First-principles data

Li₄CuGa₂SbS₈ (Pmn2₁); r²SCAN+rVV10; formation energy: -1.0 eV per atom
Cs₂TeF₆ (Fm3̄m); r²SCAN+rVV10; crystallographic density D_x: 4.42 g/cm3; decomposition energy ΔE_d (compound minus competing phases): 74 meV/atom; cohesive energy per atom: 3.68 eV per atom
BaGe₆N₈ (Imm2); r2SCAN meta-GGA; bulk modulus: 136 GPa
Cs₂NbI₄F₂ (I4/mmm); r²SCAN+rVV10; V/N: 39 Å³ per atom
Ca₃SiO₅ (tricalcium silicate) (P4/nmm); r2SCAN meta-GGA; crystallographic density D_x: 3.08 g/cm3; cohesive energy per atom: 6.07 eV per atom [expt.: Ca3SiO5 (rhombohedral, R3m): density = 3.22 g/cm³]
Mg3Ga6Al4Sn3P16 (P-43n); r2SCAN meta-GGA; crystallographic density D_x: 3.42 g/cm3; decomposition energy ΔE_d (compound minus competing phases): 18 meV/atom; cohesive energy per atom: 3.66 eV per atom
Y₁₀Al₃Th₄N₁₂ (P3̄m1); r2SCAN meta-GGA; elastic shear modulus: 89 GPa; E-modulus: 221 GPa
BaWS₄ (I4₁/a); r²SCAN+rVV10; crystallographic density D_x: 4.42 g/cm3; decomposition energy ΔE_d (compound minus competing phases): 102 meV/atom; cohesive energy per atom: 5.03 eV per atom